Simulation summary

formula, symmetry, system, functional, remark, calculated Eg [eV]
NaMgCuF6, P312, "(11-20) surface, 7.7 Å film", DFT-HSE06, "doubtful: the run may have ended in a false, metastable or unconverged electronic or spin state", 2.8
Zr4N4BrClI2, "Fmm2, #42", -, DD-RSH-CAM, -, 2.8
BaNi3Ga2, P-1, "(100) surface, 8.2 Å film", DFT-HSE06, -, 0.0
stannite Cu2HgSiTe4 (100) surface, "I-42m, #121", 6.1-Å-thick slab, DFT (LDA), -, 0.7
Co2Ge3, -, "(010) slab, ≈10-Å-thick layer", DFT-r2SCAN, -, 0.0
Zn3STe2, "Cc, #9", -, DFT-HSE06, -, 2.2
FeIr3Ga2, P4/mmm, "(101) surface, 11.4 Å film", mBEEF, -, 0.0
ScNbGe, -, "(001) film, about 7 Å thick (on the ordered crystal's own axes)", DFT-HSE06, -, 0.0
TiCoSi, "C2/m, #12", -, TM, -, 0.0
Sc2AuGa3, "P3m1, #156", -, DFT-HSE06, -, 0.0
HfSe, "I4_1md, #109", -, DFT-r2SCAN, doubtful: the gap is so narrow that the bands may be crossed or inverted, 0.0
MnFe4Co6Ge, "Imm2, #44", -, DFT-PBEsol, -, 0.0